Calculated properties

formula	system	functional	remark	nuclear quadrupole coupling constant C_Q of ¹⁷O [MHz]
amorphous InGaZnO4 of low density (5.24 g/cm³)	O atom (bonded to 1 In, 1 Ga and 1 Zn; 2.78 Å from the defect) at an O vacancy holding one H (charge +1; as H on metal; the missing O was bonded to 1 Ga and 2 Zn; nearest metals Ga at 1.6 Å, Zn at 2.0 Å, Zn at 2.1 Å, Zn at 3.4 Å and Ga at 3.6 Å)	HSE06 on r2SCAN geometries	such values missed their lab check; a learned potential made the glass	5.47